First-principles data

formula	space group	system	method	Drude plasma frequency [eV]
BaP2Pt2Sr	P-3m1	-	r²SCAN+rVV10, from the optical spectrum	4.82
AlInPt	P4/nmm	-	r²SCAN, from the optical spectrum	7.39
LiN	Immm	-	r²SCAN, from the optical spectrum	3.82
Al3Li12Sn2Zn3	R3m	-	r²SCAN, from the optical spectrum	4.55
HfMgRh2	Fm-3m	-	r²SCAN, from the optical spectrum	3.16
CaPdAs	Pnma	-	r²SCAN, from the optical spectrum	3.71
CaSn3	Pm-3m	-	r²SCAN, from the optical spectrum	5.16
RbSe6Th2	Immm	-	r²SCAN+rVV10, from the optical spectrum	3.90
GeNa3NiSr	P4/nmm	-	r²SCAN, from the optical spectrum	3.46
NSbTh	P4/nmm	-	r²SCAN+rVV10, from the optical spectrum	5.59
CaLiTl	P-6m2	-	r²SCAN, from the optical spectrum	3.76
Tl3Cu2Se3	P4mm	wavelength: 633, thickness: 10	r²SCAN, from the optical spectrum	2.02